Computed values

Fe2Co (Fd-3m), on the lattice of Fe2Pd | EAM (force field) | lowest optical-branch frequency at the BZ center (negative for an imaginary mode) -40.79 cm⁻¹
Mg4Zn2S3Se3 (P3m1) | MACE-MPA-0 (machine-learned potential) | lowest optical-branch frequency at the BZ center (negative for an imaginary mode) 32.33 cm⁻¹